crystal  symmetry  case  method  remark  density of states within about 0.4 eV of the Fermi level [states/eV per atom]
In2NAs  P3m1, no. 156  cadmium-for-indium substitution (4-fold site), 25% Cd-doped  DFT (LDA)  -  0.247
C2Si3  Cm  B substituting for Si (site 2 of 6), 4.17% B  DFT-PBEsol  -  0.076
IrCu2Al3  Cmmm, no. 65  neutral vacancy on the aluminum sublattice (8-fold site), supercell size: 24 atoms  rSCAN  -  0.228
InGaAl2Sb4  P222  Cd substituting for In, 16.7% Cd  DFT-PBEsol  -  0.375
hexagonal GeSb2Te4  R-3m  -  DFT (LDA)  -  0.480
HfTaC2  R-3m, no. 166  tungsten-for-tantalum substitution, 25% W-doped  rev-vdW-DF2  -  0.281
PtPd3SiGe3  Pm  -  DFT-r2SCAN  -  0.270
LiCoAs  P4/nmm, no. 129  -  DFT-PBEsol  doubtful  0.623